| formula | case | method | remark | ⁷¹Ga C_Q [MHz] | asymmetry parameter η of the electric field gradient tensor |
|---|---|---|---|---|---|
| a-InGaZnO4 (cooling rate 3 K/ps) | Ga atom (bonded to 4 O at 1.81 to 1.90 Å), defect-free, melt-quenched sample 3 | r2SCAN | such values missed their lab check; a learned potential made the glass | 16.7 | 0.05 |